Simulation summary

Task: estimate the vdW-DF2 result for Mg2Sc2O5 (P63/mmc).
Answer: electron band mass 0.81 m_0

Task: estimate the DFT (PBEsol) result for tetragonal HfSiO4 (hafnium(IV) silicate) (I41/amd, No. 141) (+0.5% uniaxial strain along [001]) (remark: doubtful: two programs disagree under PBEsol).
Answer: electron band mass 4.61 m_0

Q: What does optB88-vdW give for triclinic C16H22N2O4S (P1, No. 1) (at 2 GPa)?
A: The electron band mass is 1.02 m_0.

Q: What does DFT (r2SCAN) give for rhombohedral ZnSnSe3 (R-3, No. 148)?
A: The electron band mass is 0.11 m_0.

Task: estimate the DFT (LDA) result for rhombohedral ZnHfO3 (R-3, No. 148).
Answer: electron band mass 0.41 m_0

Q: What does hybrid DFT (HSE06) give for RbTaO3 (Pm-3m)?
A: The electron band mass is 0.41 m_0.

Q: What does rev-vdW-DF2 give for monoclinic AuPS2 (Pm, No. 6)?
A: The electron band mass is 0.35 m_0.

Q: What does r²SCAN+D3(BJ) give for triclinic C27H22N2O (P-1, No. 2) (at 2 GPa) (remark: doubtful: the cell isn't fully relaxed)?
A: The electron band mass is 2.03 m_0.

Task: estimate the r²SCAN+D3(BJ)-ATM result for triclinic C8H26Al2N4 (P-1, No. 2) (+1% biaxial strain in the (001) plane).
Answer: electron band mass 1.18 m_0

Task: estimate the DFT (PBEsol) result for Be3HgS4 (P-43m).
Answer: electron band mass 0.21 m_0

Q: What does hybrid DFT (HSE06) give for tetragonal GaBN2 (P-4m2, No. 115) (+2% uniaxial strain along [110]) (remark: doubtful: the result may have an error that comes from the set-up or the analysis)?
A: The electron band mass is 0.44 m_0.

Q: What does DFT (r2SCAN) give for MgNb2O6 (P-31m)?
A: The electron band mass is 2.04 m_0.

Task: estimate the DFT (PBEsol) result for rhombohedral ordered Ga0.625Al0.375As (R3m, No. 160).
Answer: electron band mass 0.05 m_0

Task: estimate the DFT (r2SCAN) result for Pb7S6Se (R-3) (remark: doubtful).
Answer: electron band mass 0.17 m_0

Task: estimate the mTASK result for BaAgAlF6 (P312) (at 6 GPa).
Answer: electron band mass 0.77 m_0

Q: What does r²SCAN+rVV10 give for K2CaTa2O7 (I4/mmm)?
A: The electron band mass is 0.45 m_0.

Q: What does rVV10 give for triclinic C30H12O4 (P-1, No. 2) (at 6 GPa)?
A: The electron band mass is 1.97 m_0.

Q: What does WC give for orthorhombic AgHgSI (Pmma, No. 51) (+2.4% biaxial strain in the (001) plane, other dimensions held)?
A: The electron band mass is 0.24 m_0.

Task: estimate the vdW-DF-cx result for monoclinic C6NH6Br3 (P21/m, No. 11) (-3% biaxial strain in the (001) plane).
Answer: electron band mass 2.92 m_0

Q: What does DFT (PBEsol) give for ScGeNO2 (Imma)?
A: The electron band mass is 0.93 m_0.

Q: What does DFT (PBEsol) give for tetragonal Cu2CaGeTe4 (I-42m, No. 121)?
A: The electron band mass is 0.45 m_0.

Q: What does vdW-DF-cx give for trigonal Sr2CdZnO2Te2 (P3m1, No. 156)?
A: The electron band mass is 0.19 m_0.

Q: What does MS1 give for rhombohedral LiAgPb2Cl6 (R3, No. 146)?
A: The electron band mass is 1.40 m_0.

Q: What does GLLB-SC give for trigonal Zn3STe2 (P3m1, No. 156) (+0.5% uniaxial strain along [1-100])?
A: The electron band mass is 0.15 m_0.